Simulation summary

Crystal & Case & Method & DOS near EF (about ±0.2 eV) [states/eV per atom] & Spin polarisation in the vicinity of the Fermi level [%] & Maximum local spin moment [μB] \\
\hline
Ti3Sn & (110) film, about 10 Å thick, with In for the outermost Sn & DFT-LDA & 1.467 & 5.95 & 0.485 \\